Simulation summary

| Formula | Symmetry | Case | Method | Remark | Result | experiment |
|---|---|---|---|---|---|---|
| trigonal ordered Cd0.5Hg0.125Zn0.375Se | P3m1, #156 | neutral antisite mercury on the zinc sublattice (site 2 of 3), 48-atom simulation cell | HSE06 | - | theoretical largest energy gap near the Fermi level 1.094 eV; theoretical occupied-unoccupied gap 1.094 eV | - |
| tetragonal Pd7CuP2(100) slab | I4/mmm, #139 | film thickness 5.8 Å | BEEF-vdW | doubtful: it includes the strain energy of another functional's geometry | specific surface energy 1.12 J m⁻² | - |
| ZrNiGe2 | P4/nmm | - | r²SCAN | - | unit-cell edge length a 3.802 Å; lattice parameter c 8.945 Å | - |
| Ni3Sn-type Ti3In(10-10) slab | - | film thickness 5.1 Å | LDA | doubtful: it includes the strain energy of another functional's geometry | specific surface energy 1.84 J m⁻² | - |
| tetragonal Ti5WZn2 | I4/mmm, #139 | - | r²SCAN | - | unit-cell edge length a 4.496 Å; lattice parameter c 12.64 Å | - |
| MgIn2As2 | - | (10-10) thin film, slab thickness of about 10 Å, indexed in the ordered cell, In atoms nearest the surface replaced with Tl | PBEsol | - | D(E) averaged from about 0.2 eV below to about 0.2 eV above EF 0.618 states/eV per atom | - |
| Sr3AlO | Pm-3m | - | revTPSS | - | D(E) averaged from about 0.4 eV below to about 0.4 eV above EF 0.679 states/eV per atom | - |
| orthorhombic ordered BaIn2.5Al1.5 | C222, #21 | - | r²SCAN | - | D(E) averaged from about 0.4 eV below to about 0.4 eV above EF 0.259 states/eV per atom | - |
| antiperovskite Ni3InN | - | zinc dopant on an indium site, sublattice concentration 1/8 | PBEsol | - | D(E) averaged from about 0.4 eV below to about 0.4 eV above EF 0.496 states/eV per atom | - |
| cubic Rb2NaTlF6 | Fm-3m, #225 | indium dopant on a thallium site, sublattice concentration 1/4 | optB88-vdW | - | theoretical largest energy gap near the Fermi level 3.921 eV; theoretical occupied-unoccupied gap 3.921 eV | - |
| monoclinic TiMnO4 | P2/c, #13 | neutral manganese vacancy, 24-atom host supercell, chemical potentials taken from the elemental phases | HSE06 | not the ground state; doubtful: it includes the strain energy of another functional's geometry | formation energy 12.50 eV | - |
| cubic calcium pyroniobate | Fd-3m, #227 | sodium dopant on a calcium site, sublattice concentration 1/8 | PBEsol+SOC | - | total spin moment ms of the cell 0.998 Bohr magnetons; max. atomic spin moment ms 0.306 Bohr magnetons; max. abs. orbital moment on a single atom 0.010 Bohr magnetons | - |
| rhombohedral MgHfN2(10-10) slab | R-3m, #166 | film thickness 3.7 Å | GAM | - | CBM depth below vacuum 3.24 eV | - |
| WRu2Zn | Fm-3m | neutral Zn-on-W antisite, 32-atom cell, from the pure elements | PBEsol | - | formation energy 0.71 eV | - |
| trigonal CsMgTlCl6 | P312, #149 | selenium dopant on a chlorine site, sublattice concentration 1/18 | N12 | - | total spin moment ms of the cell 1 Bohr magnetons; max. atomic spin moment ms 0.547 Bohr magnetons | - |
| monoclinic Zr7C2N5 | C2/m, #12 | - | r2SCAN+SOC | - | D(E) averaged from about 0.4 eV below to about 0.4 eV above EF 0.267 states/eV per atom | - |
| ordered InSiTe0.5S2.5 | - | isolated sheet | r²SCAN | doubtful | CBM depth below vacuum 4.42 eV | - |
| Ba2Nb5O9 | P4/mmm | Ta substituting for Ba, 1 in 4 | PBEsol | doubtful: the result may have an error that comes from the set-up or the analysis | average distance from the impurity site to the 12 nearest atoms 2.701 Å | - |
| Cu2TeBr6 | R-3 | neutral Te-on-Cu antisite, 36-atom cell, from the pure elements | rVV10 | - | formation energy 1.90 eV | - |
| tetragonal Pd2AgCu5 | I4/mmm, #139 | gallium dopant on a copper site (next to 2 Ag, 6 Cu and 4 Pd), sublattice concentration 1/20 | r²SCAN | - | D(E) averaged from about 0.4 eV below to about 0.4 eV above EF 0.290 states/eV per atom | - |
| cubic VCrFeSi(110) slab | F-43m, #216 | film thickness 4.0 Å | r²SCAN | doubtful | theoretical band gap Eg 0.00 eV | - |
| Y2Pd3AgAl4 | P-4m2 | neutral Al vacancy (site 2 of 3), 30-atom cell, from the pure elements | LAK | doubtful: it includes the strain energy of another functional's geometry | formation energy 1.36 eV | - |
| ramsdellite-type titanium(IV) oxide | - | platinum dopant on a titanium site, sublattice concentration 1/8 | PBE0 | - | theoretical largest energy gap near the Fermi level 4.302 eV; theoretical occupied-unoccupied gap 4.302 eV | undoped TiO2 (anatase, I41/amd): band gap 3.3 eV |
| cubic dipotassium hexafluoronickelate(110) slab | Fm-3m, #225 | film thickness 8.6 Å | PBEsol+U | - | specific surface energy 0.25 J m⁻² | - |